DFT results

| Compound | Method | Remark | Result |
|---|---|---|---|
| amorphous 68.4SiO$_{2}$-23B$_{2}$O$_{3}$-8.6Al$_{2}$O$_{3}$ (mol%) | r2SCAN+rVV10 | a learned potential made the glass | density 2.144 g/cm³; Young's modulus 53.1 GPa; mean coordination of the cations 3.66; mean bond length 1.565 Å; formation energy -2.83 eV/atom |
| amorphous Hf75Al25 oxynitride with 30% N | r2SCAN+rVV10 | a learned potential made the glass | density 8.532 g/cm³; Young's modulus 165 GPa; mean coordination of the cations 5.62; mean bond length 2.063 Å; formation energy -2.96 eV/atom |
| a-Ge$_{22}$S$_{52.3}$Te$_{25.7}$ | a learned potential | - | density 3.480 g/cm³; number density 31.95 atoms/nm³; mean coordination 2.479 |
| a-Ge$_{26}$Sb$_{6}$Te$_{56}$Se$_{12}$ | r2SCAN+rVV10 | a learned potential made the glass | density 5.328 g/cm³; Young's modulus 19.7 GPa; mean coordination 2.66; mean bond length 2.660 Å; formation energy 0.0100 eV/atom |
| a-Al$_{0.82}$Si$_{0.18}$O$_{1.06}$N$_{0.353}$ | r2SCAN+rVV10 | a learned potential made the glass | density 3.081 g/cm³; Young's modulus 176 GPa; mean coordination of the cations 4.33; mean bond length 1.808 Å; formation energy -2.65 eV/atom |
| a-Ge$_{34}$Te$_{50}$Se$_{16}$ | r2SCAN+rVV10 | a learned potential made the glass | density 5.149 g/cm³; Young's modulus 20.2 GPa; mean coordination 2.69; mean bond length 2.602 Å; formation energy 0.000621 eV/atom |
| amorphous 80.2In$_{2}$O$_{3}$-19.8HfO$_{2}$ (mol%) | r2SCAN+rVV10 | a learned potential made the glass | density 7.094 g/cm³; Young's modulus 108 GPa; mean coordination of the cations 5.69; mean bond length 2.150 Å; formation energy -2.02 eV/atom |
| a-Si$_{0.38}$Mg$_{0.31}$Y$_{0.19}$Al$_{0.12}$O$_{1.155}$N$_{0.253}$ | r2SCAN+rVV10 | a learned potential made the glass | density 3.412 g/cm³; Young's modulus 116 GPa; mean coordination of the cations 4.76; mean bond length 1.976 Å; formation energy -2.82 eV/atom |
| amorphous 51.1ZrO$_{2}$-11.1Y$_{2}$O$_{3}$-21.1SiO$_{2}$-16.7HfO$_{2}$ (mol%) | r2SCAN+rVV10 | a learned potential made the glass | density 5.526 g/cm³; Young's modulus 119 GPa; mean coordination of the cations 6.00; mean bond length 2.103 Å; formation energy -3.58 eV/atom |
| a-As$_{35}$Se$_{41}$Te$_{24}$ | r2SCAN+rVV10 | a learned potential made the glass | density 4.828 g/cm³; Young's modulus 16.5 GPa; mean coordination 2.38; mean bond length 2.514 Å; formation energy 0.0210 eV/atom |
| amorphous 42TiO$_{2}$-33.1ZrO$_{2}$-10.5Nb$_{2}$O$_{5}$-14.4SiO$_{2}$ (mol%) | r2SCAN+rVV10 | a learned potential made the glass | density 4.359 g/cm³; Young's modulus 102 GPa; mean coordination of the cations 5.74; mean bond length 1.986 Å; formation energy -3.25 eV/atom |
| amorphous Al55Sr31Si14 oxide | a learned potential | - | density 3.326 g/cm³; number density 70.53 atoms/nm³; mean coordination of the cations 4.983 |
| amorphous B$_{35}$Fe$_{35}$Ni$_{30}$ alloy | r2SCAN | a learned potential made the glass | density 7.369 g/cm³; mean coordination 11.6; mean bond length 2.343 Å; formation energy -0.0704 eV/atom |
| amorphous Ti$_{57}$W$_{43}$ alloy | r2SCAN | a learned potential made the glass | density 10.57 g/cm³; mean coordination 12.7; mean bond length 2.898 Å; formation energy 0.191 eV/atom |
| amorphous Ta41Hf27Zr24Ge8 oxide | r2SCAN+rVV10 | a learned potential made the glass | density 7.292 g/cm³; Young's modulus 113 GPa; mean coordination of the cations 6.01; mean bond length 2.042 Å; formation energy -3.24 eV/atom |
| amorphous 72.6SnO$_{2}$-19In$_{2}$O$_{3}$-8.3GeO$_{2}$ (mol%) | r2SCAN+rVV10 | a learned potential made the glass | density 6.628 g/cm³; Young's modulus 125 GPa; mean coordination of the cations 5.81; mean bond length 2.086 Å; formation energy -1.75 eV/atom |
| a-Si$_{0.77}$Mg$_{0.23}$O$_{0.922}$N$_{0.565}$ | r2SCAN+rVV10 | a learned potential made the glass | density 2.792 g/cm³; Young's modulus 133 GPa; mean coordination of the cations 4.14; mean bond length 1.784 Å; formation energy -2.19 eV/atom |
| amorphous Sb38Ge23Te39 | r2SCAN+rVV10 | a learned potential made the glass | density 5.807 g/cm³; Young's modulus 27.1 GPa; mean coordination 2.99; mean bond length 2.783 Å; formation energy 0.0693 eV/atom |
| amorphous Co$_{88}$P$_{12}$ alloy | r2SCAN | a learned potential made the glass | density 8.441 g/cm³; mean coordination 12.3; mean bond length 2.487 Å; formation energy -0.00793 eV/atom |
| a-Si$_{0.95}$B$_{0.05}$O$_{0.625}$N$_{0.9}$ | r2SCAN+rVV10 | a learned potential made the glass | density 2.880 g/cm³; Young's modulus 195 GPa; mean coordination of the cations 3.99; mean bond length 1.696 Å; formation energy -1.74 eV/atom |
| amorphous Si75Mg25 oxynitride with 27% N | r2SCAN+rVV10 | a learned potential made the glass | density 2.735 g/cm³; Young's modulus 117 GPa; mean coordination of the cations 4.17; mean bond length 1.777 Å; formation energy -2.41 eV/atom |
| amorphous 85.2In$_{2}$O$_{3}$-14.8MgO (mol%) | r2SCAN+rVV10 | a learned potential made the glass | density 6.711 g/cm³; Young's modulus 115 GPa; mean coordination of the cations 5.56; mean bond length 2.153 Å; formation energy -1.85 eV/atom |
| amorphous 55Ta$_{2}$O$_{5}$-45ZrO$_{2}$ (mol%) | r2SCAN+rVV10 | a learned potential made the glass | density 7.084 g/cm³; Young's modulus 94.0 GPa; mean coordination of the cations 5.84; mean bond length 2.014 Å; formation energy -3.18 eV/atom |
| amorphous 50In$_{2}$O$_{3}$-13.9Al$_{2}$O$_{3}$-21.3SnO$_{2}$-14.8ZnO (mol%) | r2SCAN+rVV10 | a learned potential made the glass | density 6.254 g/cm³; Young's modulus 115 GPa; mean coordination of the cations 5.41; mean bond length 2.082 Å; formation energy -2.01 eV/atom |
| amorphous Ge10Sb10Si7S73 | a learned potential | - | density 2.559 g/cm³; number density 34.40 atoms/nm³ |
| amorphous Fe83B17 | r2SCAN | a learned potential made the glass | density 7.418 g/cm³; mean coordination 12.3; mean bond length 2.490 Å; formation energy 0.0452 eV/atom |
| amorphous 38.7SiO$_{2}$-7.5La$_{2}$O$_{3}$-53.8TeO$_{2}$ (mol%) | r2SCAN+rVV10 | a learned potential made the glass | density 4.622 g/cm³; Young's modulus 51.8 GPa; mean coordination of the cations 4.47; mean bond length 1.983 Å; formation energy -2.11 eV/atom |
| amorphous Si70Zr16Sr14 oxynitride with 61% N | r2SCAN+rVV10 | a learned potential made the glass | density 3.626 g/cm³; Young's modulus 143 GPa; mean coordination of the cations 4.75; mean bond length 2.002 Å; formation energy -1.95 eV/atom |
| amorphous Mg47Al34Hf19 oxide | r2SCAN+rVV10 | a learned potential made the glass | density 4.710 g/cm³; Young's modulus 138 GPa; mean coordination of the cations 4.94; mean bond length 1.974 Å; formation energy -3.22 eV/atom |
| amorphous Mo59Nb25Ti16 | r2SCAN | a learned potential made the glass | density 8.640 g/cm³; mean coordination 12.9; mean bond length 2.930 Å; formation energy 0.220 eV/atom |
| a-Ge$_{5}$S$_{79}$Se$_{16}$ | r2SCAN+rVV10 | a learned potential made the glass | density 2.461 g/cm³; Young's modulus 9.49 GPa; mean coordination 2.10; mean bond length 2.141 Å; formation energy 0.0393 eV/atom |
| amorphous Fe$_{62}$Ni$_{21}$P$_{10}$B$_{7}$ alloy | r2SCAN | a learned potential made the glass | density 7.501 g/cm³; mean coordination 12.1; mean bond length 2.505 Å; formation energy -0.0511 eV/atom |